First-principles data

TlAg47S24 (space group Amm2), (110) surface | r2SCAN meta-GGA | surface formation energy 0.43 J m⁻²
cubic Zr4Ru7As6 (space group Im-3m, cubic), (111) face | r2SCAN meta-GGA | surface formation energy 1.62 J m⁻²
rhombohedral La2Mn2Ni15 (space group R-3m, rhombohedral), (10-11) face, different surface termination | r2SCAN meta-GGA | surface formation energy 1.74 J m⁻²
orthorhombic Ba2NiGe2 (space group Pbcm, orthorhombic), (010) face | r2SCAN meta-GGA | surface formation energy 0.34 J m⁻²
monoclinic Ba3Pt2Bi7 (space group P2/m, monoclinic), (100) face | r2SCAN+rVV10 | surface formation energy 0.52 J m⁻²
orthorhombic GaAl2BO6 (space group Pnma, orthorhombic), (021) face | r2SCAN meta-GGA | surface formation energy 1.76 J m⁻²
rhombohedral Hf3O (space group R-3c, rhombohedral), (11-20) face | r2SCAN meta-GGA | surface formation energy 2.10 J m⁻²
alamosite (lead(II) metasilicate), (010) face | r2SCAN meta-GGA | surface formation energy 0.50 J m⁻²
trigonal HfTiW2C4 (space group P-3m1, trigonal), (10-10) face | r2SCAN meta-GGA | surface formation energy 2.86 J m⁻²
orthorhombic Cu6AuO8 (space group Immm, orthorhombic), (121) face | r2SCAN meta-GGA | surface formation energy 1.09 J m⁻²
hexagonal W5N8 (space group P6_3/mmc, hexagonal), (10-14) face | r2SCAN meta-GGA | surface formation energy 1.47 J m⁻²
Ni4TlPb4Bi8 (space group Pm), (10-1) surface, no spin | r2SCAN meta-GGA | surface formation energy 0.13 J m⁻²